Crystal & Symmetry & System & Functional & Remark & Result \\
\hline
amorphous InGaZnO4 with an amorphous SiO2 overlayer & - & In atom (bonded to 3 O at 2.00 to 2.27 Å and 1 N at 2.09 Å; bonded to the added N; 0.1 Å into the amorphous SiO2 from the interface) at an O vacancy with added N (charge -1; 1.3 Å into the amorphous InGaZnO4 from the interface) in a stack & r2SCAN ΔSCF on HSE06 geometries & atoms' shifts narrowly missed their lab check; one small model of the interface; includes this model's interface dipole & In 3d binding energy shift relative to the average inside the defect-free amorphous InGaZnO4 -0.47 eV \\
4H-silicon carbide & P63mc, no. 186 & boron–carbon complex (B_Si–C_Si), 4H polytype, charge 0, spin 1/2, on the quasi-cubic site of Si and the quasi-cubic site of Si, about C1 symmetry, nucleus: Si with 4 C at 1.88 to 1.92 Å, 4.31 Å from the atom with the most spin & PBEsol on HSE06 geometries & - & integrated spin magnetization in the atom's Voronoi volume 0.013 electrons \\
trigonal Al3Ni2 & P-3m1, no. 164 & vacancy-mediated germanium diffusion, on Al's site, paired with a vacancy of Al, rich limits set by the pure elements or spontaneous vacancies, ignoring other compounds & PBEsol on r2SCAN geometries & the same calculation in r2SCAN missed its lab check; an upper bound; diffusion in real samples may be far faster & activation energy of diffusion with equilibrium vacancies, Ni-rich 2.64 eV; activation energy of diffusion with equilibrium vacancies, Al-rich 3.67 eV \\
non-crystalline In-Zn oxide of metal composition In:Zn = 5:1 & - & O atom (bonded to 3 In at 2.06 to 2.22 Å), defect-free, quenched sample 7 & r²SCAN & such values missed their lab check; a learned potential made the glass & electric quadrupole coupling constant C_Q of the O-17 nucleus 4.39 MHz; asymmetry parameter of the nuclear quadrupole interaction 0.70 \\
interstitial O at the interface between SiO2 and Si0.75Ge0.25(001) strained to the Si lattice & - & 2.4 Å into the amorphous SiO2 from interface 1, bonded to 2 Si at charge 0, bonded to 2 Si at charge -2, Fermi level at the VBM of Si0.75Ge0.25, against O2 molecules & HSE & one site in one model; the defect moves or rebonds away from this site; its depth differs with its charge; not checked against measurements & formation energy of the -1 charge state 1.46 eV \\
Y-doped polar orthorhombic Hf0.75Zr0.25O2 (Pca2₁) with Y on 12.5% of cation sites and charge-compensating vacancies on 3.12% of O sites & - & stress-free, one quasi-random Hf21Zr7Y4O62 cell & DFT-LDA & not checked against measurements & tr(ε_∞)/3 5.07 \\
alpha-alumina & - & hafnium–zirconium complex (Hf_Al–Zr_Al), charge 0, atom: Hf with 6 O at 2.06 to 2.15 Å and 1 Zr at 2.60 Å, part of the defect & r²SCAN & - & net Bader charge on Hf in the ground state 2.13 e \\
tetragonal CuAl2 (copper dialuminide) & I4/mcm, no. 140 & suspended (100)-oriented film, 0.8 nm in thickness,, 8 atomic layers, both faces Al-terminated and cut 1.09 Å above the next Al layer, with 3.5 N atoms/nm² adsorbed in an ordered layer on the top face, 300 K, current along [001], by projection on atomic spheres & r²SCAN & partly reconstructed from the ideal cut & relative contribution of adsorbed nitrogen to the ballistic conductance 5.3 %; fraction of the ballistic conductance carried by layer 1 from the top (Al) 6.6 %; fraction of the ballistic conductance carried by layer 2 from the top (Al) 6.2 %; fraction of the ballistic conductance carried by layer 3 from the top (Cu) 20.5 %; fraction of the ballistic conductance carried by layer 4 from the top (Al) 7.8 %; fraction of the ballistic conductance carried by layer 5 from the top (Al) 8.9 % \\
non-crystalline In-Ga oxide of metal composition In:Ga = 1:2 & - & O atom (bonded to 1 In and 2 Ga; 3.68 Å from the defect) at interstitial H (charge -1; as a hydroxyl; nearest metals Ga at 2.3 Å, Ga at 2.5 Å, In at 2.5 Å, Ga at 2.9 Å and In at 3.0 Å) & HSE06 on r2SCAN geometries & such values missed their lab check; a learned potential made the glass; metals trap two of the electrons, and in HSE06 such forms are almost never as stable as charge +1; includes a lasting rearrangement of the glass & electric quadrupole coupling constant C_Q of the O-17 nucleus 4.70 MHz \\
rhombohedral ZnInGaO4 (indium gallium zinc oxide) & R3m, no. 160 & platinum substitutional on gallium, ordered model, charge -1, Pt relaxed off the site, no free-carrier scattering, 1e20 defects/cm³ & r2SCAN + T-matrix and Boltzmann transport & this method missed its lab check on dopants that give free carriers; the real, disordered material conducts heat much less well & mean inverse phonon lifetime at 0.5 THz from the defect mass difference alone 0.020 ns⁻¹; mean inverse phonon lifetime at 1 THz from the defect mass difference alone 0.36 ns⁻¹; mean inverse phonon lifetime at 1.5 THz from the defect mass difference alone 2.6 ns⁻¹; mean inverse phonon lifetime at 2 THz from the defect mass difference alone 9.2 ns⁻¹; mean inverse phonon lifetime at 3 THz from the defect mass difference alone 19 ns⁻¹; mean inverse phonon lifetime at 4 THz from the defect mass difference alone 43 ns⁻¹ \\
CuAu-I ordered In0.5Ga0.5As & - & iridium substitutional on gallium, In and Ga in alternate (001) planes (the real alloy is mostly random), charge +2 & r²SCAN & such values missed their lab check; one k-point can split like atoms by about 0.3 eV & ΔE_B(As 3d) relative to the perfect crystal (initial state, mean of 4 atoms 2.4 Å from the defect centre) 0.85 eV \\
monoclinic HfO2 & P21/c & Lu on Hf's site next to Nb on Hf's site, charge -1, spin 1/2, about C1 symmetry, nucleus: Lu with 7 O at 2.15 to 2.34 Å, part of the defect, 3.29 Å from the atom with the most spin & r2SCAN on HSE06 geometries & the isotropic part lacks core polarization & ¹⁷⁵Lu isotropic hyperfine parameter a 13.2 MHz; anisotropic ¹⁷⁵Lu hyperfine constant b (A∥ = a + 2b) 0.64 MHz \\
bare TiN(100) & - & one impact of a neutral 5 eV O atom, incident along the normal, aimed at a point 0.1 Å from the highest Ti atom, on a line that passes 0.10 Å from Ti 0.2 Å below the top and 0.10 Å from N 2.2 Å below the top, slab at 0 K, at the moment of the greatest force on the projectile & PBEsol on r2SCAN geometries & not checked against measurements; one trajectory, not a mean & potential energy U, with U = 0 for the slab at rest and the projectile infinitely far away 4.03 eV \\
fluorinated ZnO(10-10) (wurtzite) with F at 11.9 per nm² & - & surface Zn atom (bonded to 2 F and 2 O, and to F of the adsorbate; 1.3 Å below the adsorbate-free surface's top heavy atom) beside reacted XeF2 (split into FXe (on O) and F (on Zn)), coverage 0.75 per nm² & HSE06 ΔSCF on r2SCAN+rVV10 geometries & its lab check passed, but had no case like this; the surface is metastable, as it has a lower form; other products may be lower & Zn 2p3/2 core-level shift with respect to the substrate line 0.73 eV \\
unpassivated (110) face of rutile-structured GeO2 & - & ordered monolayer of the phosphonic acid C18H39O3P (R-PO(OH)2 → RPO3H* + H*, R = octadecyl, H* on a surface anion), 3.74 molecules per nm², 2 per cell & rev-vdW-DF2 & this kind of calculation missed its lab check; sensitive to the slab's thickness; such changes were mostly too negative; protons moved, so the layer isn't quite the equation's product & work function shift relative to the uncoated surface, from the vacuum potential step in the absence of band bending -2.44 eV \\
HF-induced splitting of Ga(OH)2(H2O)-OGa(OH)2(H2O) (Ga2O3 model cluster) at its Ga–O bond with H3O⁺ as co-reactant under aqueous conditions & - & 3 further explicit waters, etchant at 1 mol/L, its parts already together, a path on which the metal first binds the new group & LC-ωPBE-D3(BJ)/SMD//B3LYP-D4 & this method missed its lab check; includes the metal's uptake of water; the metal may hold too few waters; forms with a further bridge, which can be much lower, were left out & Gibbs energy change ΔG for forming the prereaction complex from the separated reactants at 25 °C -45.0 kJ/mol; Gibbs free energy of the first transition state (Ga-F bond formation) relative to the separated reactants at 25 °C -25.1 kJ/mol; ΔG of the product complex vs. separated reactants (25 °C) -57.9 kJ/mol \\
non-crystalline In-Zn oxide of metal composition In:Zn = 1:5 & - & O atom (bonded to 1 In and 4 Zn at 2.00 to 2.17 Å), defect-free, quenched sample 3 & r²SCAN & such values missed their lab check; a learned potential made the glass; the sign means little, as η is near 1 & electric quadrupole coupling constant C_Q of the O-17 nucleus -2.11 MHz; asymmetry parameter of the nuclear quadrupole interaction 0.92 \\
Li/Hf co-doped rocksalt GaN with 12.5% Li and 25% Hf on the cation sites & - & stress-free, one quasi-random Ga30Hf12Li6N48 cell & r²SCAN & not checked against measurements & a-axis lattice parameter 4.398 Å \\
thermal atomic layer deposition of copper on Cu(111) from Cu(dmap)2 and CH3CH2OH, dosed in that order & - & doses: 10 Pa for 2 s then 100 Pa for 10 s, with 5 s purges, dmap: 1-dimethylamino-2-propoxide & a mean-field microkinetic model on RPBE//rev-vdW-DF2 (worse than guessing on published processes) & this model missed its lab check; deposition by the precursor itself is probably false at low temperatures; the precursor already loosens a ligand as it lands; the model has no sink for the precursor's carbon, so any that stays limits growth; no growth of Cu; that may be false, as this functional puts deposition too far uphill & net Cu atom uptake per ALD cycle at 100 °C 0.00 atoms/nm²; net Cu atom uptake per ALD cycle at 200 °C 0.00 atoms/nm²; net Cu atom uptake per ALD cycle at 300 °C 0.00 atoms/nm²; net Cu atom uptake per ALD cycle at 400 °C 0.00 atoms/nm² \\
the aqueous conversion of [RuO(C2O4)(H2O)3] (octahedral, triplet, ligand bound by 2 carboxyl O) to [Ru(C2O4)(OH)2(H2O)2] (octahedral, singlet, ligand bound by 2 carboxyl O) & - & balanced by liquid water; ligand, in any protonation state: oxalate & PBE0-D3(BJ)/SMD//B3LYP-D4 with no outer waters & not checked against measurements & standard ΔG at 25 °C 26.8 kJ/mol \\
hexagonal Pd2Si (palladium silicide) & P-62m, no. 189 & suspended (0001)-oriented film, 0.55 nm in thickness,, 3 atomic layers, both faces Pd/Si-terminated and cut 1.75 Å above the next Pd/Si layer, 300 K, current along [11-20] & r²SCAN & not checked against measurements & conductivity normalised by its bulk value at the same constant τ 1.48 \\
gas-phase dissociative electron attachment e⁻ + Rh(iPr-amd)(C2H4) → Rh(iPr-amd)⁻ + C2H4 & - & iPr-amd: N,N'-diisopropylacetamidinato & r2SCAN-D4//ωB97X-D3(BJ) & not checked against measurements; a ground state's spin is unsure & thermochemical threshold at 0 K 1.65 eV \\
GaAs (gallium arsenide) & - & silicon–hydrogen complex (Si_Ga–H_i), charge +1, spin 1/2, about C3v symmetry, nucleus: Ga with 4 As at 2.44 to 2.46 Å, 6.8 Å from the atom with the most spin, mean of 3 alike & DD-PBE0 on HSE06 geometries & this charge is never the stable one & integrated spin magnetization in the atom's Voronoi volume 0.008 electrons \\
BCl3 on alpha-cristobalite SiO2(101) bearing 4.9 surface Si-H bonds per nm² & - & coverage 0.61 per nm², intact & HSE06-D3//r2SCAN+rVV10 & not checked against measurements & adsorption energy E_ads (negative = exothermic) -0.38 eV \\